* reduced-density amorphous InGaZnO4 (ρ = 4.75 g cm⁻³), Zn atom (bonded to 4 O; 3.79 Å from the defect) at interstitial H (charge -1; as a hydroxyl; nearest metals Zn at 2.5 Å, Zn at 2.5 Å, Zn at 3.2 Å, Ga at 3.6 Å and In at 3.6 Å): r²SCAN (remark: such values missed their lab check; a learned potential made the glass; metals trap two of the electrons, and in HSE06 such forms are almost never as stable as charge +1) quadrupole coupling C_Q of ⁶⁷Zn -25.5 MHz, field-gradient asymmetry η 0.29